First-principles data

HgPt2I6 (P-1) by r²SCAN+rVV10 -> magnetization M 0.00 μ_B/atom
Li7Pd2As3 (P3m1) by r²SCAN -> V/N 13.9 Å³ per atom